Computed values

bare W(110), reaction HfCp(NMe2)3 → C11H22HfN3* + H* (by C-H scission; HfCp(NMe2)3 = (cyclopentadienyl)tris(dimethylamido)hafnium) at a full inhibitor layer of 3-hexyne (bound by hexyne → C6H9* + ½ H2; 3.4 per nm²), less one molecule per cell,, 1.48 nm² cell, gas at 10 Pa by transition-state theory on r2SCAN+rVV10 (remark: not checked against measurements; with estimated vibrations) -> E$_a$(from adsorbed state, 250 °C) in the Arrhenius rate law 1.14 eV, log10 of the frequency factor for reaction of the adsorbed molecule in s⁻¹ at 250 °C 13.1, log10 of the rate constant from the adsorbed state in s⁻¹ at 250 °C 2.1, base-10 logarithm of the reverse rate coefficient in s⁻¹ at 250 °C 7.2, log10 of the reactive uptake coefficient at 250 °C -7.5
amorphous SiO$_2$ with 4.1 OH/nm², reaction [CO2]H* + RuO4 → [CO2]ORuO2(OH)* at a full inhibitor layer of HCOOH (bound by HCOOH + OH* → CHO2* + H2O; 4.1 per nm²), supercell area 1.45 nm², p$_{gas}$ = 10 Pa by transition-state theory on ωB97M-V//r2SCAN+rVV10 (remark: not checked against measurements; an unconfirmed saddle; one patch of a glass that a learned potential made; the slab has a lower form; with estimated vibrations) -> E$_a$(from adsorbed state, 250 °C) in the Arrhenius rate law 1.04 eV, log10 of the rate constant from the adsorbed state in s⁻¹ at 250 °C 1.0, base-10 logarithm of the reverse rate coefficient in s⁻¹ at 250 °C -26.5, log10 of the reactive uptake coefficient at 250 °C -8.9
β-Si3N4(0001) with 6.0 OH and 6.0 NH per nm², carrying the product of O-H* + MoO2Br2 → O-MoO2Br* + HBr, reaction MoO2Br* + H2 → MoHO2* + HBr, 1.50 nm² cell, gas at 10 Pa by transition-state theory on ωB97M-V//r2SCAN+rVV10 (remark: not checked against measurements; the reference surface relaxed to a lower form; the slab has a lower form) -> E$_a$(from adsorbed state, 250 °C) in the Arrhenius rate law 1.44 eV, log10 of the rate constant from the adsorbed state in s⁻¹ at 250 °C -3.7, base-10 logarithm of the reverse rate coefficient in s⁻¹ at 250 °C 7.3, E$_a$,des of the gaseous product at 250 °C (Arrhenius) 0.25 eV, log10[k$_{des}$(product) (s⁻¹)] at 250 °C 12.2, log10 of the reactive uptake coefficient at 250 °C -16.8
amorphous HfO$_2$ with 6.7 OH/nm², reaction O-H* + AlMe2(OiPr) → O-AlMe2* + iPrOH (AlMe2(OiPr) = isopropoxodimethylaluminium), supercell area 1.19 nm², p$_{gas}$ = 10 Pa by transition-state theory on r2SCAN+rVV10 (remark: this method missed its lab check on sticking probabilities; includes a rearrangement of the surface; one patch of a glass that a learned potential made) -> E$_a$(from adsorbed state, 250 °C) in the Arrhenius rate law 0.36 eV, log10 of the frequency factor for reaction of the adsorbed molecule in s⁻¹ at 250 °C 12.8, log10 of the rate constant from the adsorbed state in s⁻¹ at 250 °C 9.4
amorphous Al$_2$O$_3$ with 7.2 OH/nm², reaction [C4H10O3Si]H* + MoO2Cl2 → [C4H10O3Si]MoO2Cl* + HCl at a full inhibitor layer of butyltrihydroxysilane (bound by Si(nBu)(OH)3 + OH* → SiC4H11O3* + H2O; 3.6 per nm²), supercell area 1.11 nm², p$_{gas}$ = 10 Pa by transition-state theory on optB88-vdW//r2SCAN+rVV10 (remark: not checked against measurements; an unconfirmed saddle; one patch of a glass that a learned potential made; the slab has a lower form; with estimated vibrations) -> E$_a$(from adsorbed state, 400 °C) in the Arrhenius rate law 0.82 eV, log10 of the rate constant from the adsorbed state in s⁻¹ at 400 °C 7.1, log10 of the reactive uptake coefficient at 400 °C -5.0
bare Ru(0001) surface, reaction Ru(EtCp)(NC4H4) → C11H12NRu* + H* (by C-H scission; Ru(EtCp)(NC4H4) = (ethylcyclopentadienyl)(pyrrolyl)ruthenium) at a full inhibitor layer of butanethiol (bound by BuSH → C4H9S* + ½ H2; 5.7 per nm²), supercell area 1.57 nm², p$_{gas}$ = 10 Pa by transition-state theory on r2SCAN+rVV10 (remark: not checked against measurements; from a constrained structure, not a true saddle; the inhibitors move aside, over an unknown barrier; with estimated vibrations) -> E$_a$(from adsorbed state, 250 °C) in the Arrhenius rate law 5.10 eV, log10 of the frequency factor for reaction of the adsorbed molecule in s⁻¹ at 250 °C 12.6, log10 of the rate constant from the adsorbed state in s⁻¹ at 250 °C -36.5, log10 of the reactive uptake coefficient at 250 °C -50.6
O-terminated TiN(111) with 1 ML O on the sites of the next N layer and H on 1/3 of the O atoms, reaction Ru(tmm)(CO)3 → Ru(tmm)(CO)2* + CO (Ru(tmm)(CO)3 = tricarbonyl(trimethylenemethane)ruthenium), supercell area 0.93 nm², p$_{gas}$ = 10 Pa by transition-state theory on r2SCAN+rVV10 (remark: this method missed its lab check on sticking probabilities; a structure isn't fully relaxed; an approximate top, which may be no true saddle; with estimated vibrations) -> E$_a$(from adsorbed state, 250 °C) in the Arrhenius rate law 1.78 eV, log10 of the frequency factor for reaction of the adsorbed molecule in s⁻¹ at 250 °C 12.9, log10 of the rate constant from the adsorbed state in s⁻¹ at 250 °C -4.2, base-10 logarithm of the reverse rate coefficient in s⁻¹ at 250 °C 4.7, log10 of the reactive uptake coefficient at 250 °C -15.4
bare Mo(110) surface, reaction Mo(cht)(CO)3 → Mo(cht)(CO)2* + CO* (Mo(cht)(CO)3 = tricarbonyl(cycloheptatriene)molybdenum) at a full inhibitor layer of butylphosphonic acid (bound by BuPO3H2 → PC4H10O3* + ½ H2; 5.9 per nm²), supercell area 1.54 nm², p$_{gas}$ = 10 Pa by transition-state theory on rev-vdW-DF2//r2SCAN+rVV10 (remark: not checked against measurements; a structure isn't fully relaxed; a surface atom is drawn up, over an unknown barrier; from a constrained structure, not a true saddle; with estimated vibrations) -> E$_a$(from adsorbed state, 250 °C) in the Arrhenius rate law 5.87 eV, log10 of the rate constant from the adsorbed state in s⁻¹ at 250 °C -46.8, log10 of the reactive uptake coefficient at 250 °C -61.7